Q: What does HSE06 give for Hf on Al's site next to interstitial O in alpha-Al2O3 (R-3c) (charge 0, spin 1/2, about C1 symmetry, nucleus: Al with 6 O at 1.83 to 2.03 Å, 1.91 Å from the atom with the most spin) (remark: this charge is never the stable one; the isotropic part lacks core polarization)?
A: The ²⁷Al Fermi contact coupling A_iso is -11.9 MHz and the ²⁷Al dipolar hyperfine coupling b (A_∥ = a_iso + 2b) is 0.86 MHz.

Task: estimate the DD-PBE0 on HSE06 geometries result for Y on Al's site next to Zr on Al's site in wurtzite AlN (P63mc) (charge 0, spin 1/2, about Cs symmetry, nucleus: Al with 4 N at 1.86 to 1.90 Å, 3.21 Å from the atom with the most spin, mean of 2 alike) (remark: the isotropic part lacks core polarization).
Answer: ²⁷Al Fermi contact coupling A_iso 15.6 MHz and ²⁷Al dipolar hyperfine coupling b (A_∥ = a_iso + 2b) 1.20 MHz